We ran DFT-HSE06 on Ba$_2$PbZr$_3$O$_9$ in C2 (ε$_{biax}$ = +1.2% in the (100) plane) and found that its theoretical smallest direct gap is 5.109 eV.

When Cs$_3$SeO$_4$F in I4/mcm is calculated with vdW-DF2, the theoretical smallest direct gap is 4.194 eV.

When CuAgCdGeSe2Te2 in P1 (-2% uniaxial strain along [010]) is calculated with r2SCAN0, the theoretical smallest direct gap is 1.463 eV.

When C$_6$H$_5$NO$_3$ in P2$_1$/m (under 4 GPa pressure) is calculated with MS-PBEl, the theoretical smallest direct gap is 2.915 eV.

We ran rVV10 on C$_8$H$_8$N$_2$Se$_2$ in C2/c (under 3 GPa pressure) and found that its theoretical smallest direct gap is 1.069 eV.

When a sheet of HfZrTi2Se8 (+0.5% uniaxial strain in its plane, at right angles to a shortest lattice vector) is calculated with DFT-HSE06, the theoretical smallest direct gap is 0.638 eV, the energy relative to the unstrained cell is 0.170 meV/atom and the uniaxial stress, positive in tension is 0.362 N/m.

When dicalcium silicate (Ca$_2$SiO$_4$) in I4/mmm (under 16 GPa pressure) is calculated with WC, the theoretical smallest direct gap is 5.086 eV.

When Cs$_2$PdHg$_2$Cl$_8$ in C2/m (using the Tl$_2$PdHg$_2$Cl$_8$ cell parameters) is calculated with rMS-RPBEl, the theoretical smallest direct gap is 2.026 eV.

When YLuN2 in P-3m1 (+2.4% biaxial strain in the (0001) plane) is calculated with DFT-HSE06, the theoretical smallest direct gap is 1.625 eV, the energy relative to the unstrained cell is 20.48 meV/atom and the mean in-plane stress, positive in tension is 9.171 GPa.

We ran DFT-r2SCAN on Hg$_2$Mg$_3$SSe$_4$ in R3m (ε = +2.4% along [0001], all other strain components zero) and found that its theoretical smallest direct gap is 0.480 eV.

We ran PBE0@PBE on RbKBrI in P4/mmm (-1.6% biaxial strain in the (110) plane) and found that its theoretical smallest direct gap is 5.952 eV.

We ran GLLB-SC on ε-indium sulfide (ε_[11-20] = +0.5%, uniaxial) and found that its theoretical smallest direct gap is 1.777 eV. In the lab, unstrained In2S3 (β, I41/amd) shows a smallest direct gap of 2.0 eV (300 K, optical).

We ran HSE12s on Tl$_2$SiS$_3$ in C2/m and found that its theoretical smallest direct gap is 2.789 eV. When Tl2SiS3 (P-1) is measured, the band gap is 2.6 eV.

We ran DFT-HSE06 on MgZn$_3$STe$_3$ in Amm2 (ε_[100] = +2%, uniaxial) and found that its theoretical smallest direct gap is 1.400 eV, its hole mass (harmonic mean over directions) is 0.350 m_e, its energy relative to the unstrained cell is 2.042 meV/atom and its uniaxial stress, positive in tension is 1.080 GPa.

When GaBAs$_2$ in Cm (using the AlBAs$_2$ cell parameters) is calculated with DFT (LDA), the theoretical smallest direct gap is 0.299 eV.

When sodium zinc arsenate (NaZnAsO$_4$) in I-4 is calculated with DFT-r2SCAN, the theoretical smallest direct gap is 3.836 eV.